Calculated properties

KAg$_{3}$ClF$_{5}$ in No. 6
functional: PET-MAD-S 1.6 (machine-learned potential)
remark: doubtful: the cell and its end members may not have kept one structure
energy of mixing from KAg3Cl6 and KAg3F6 in the Cmmm structure: 15.14 meV/atom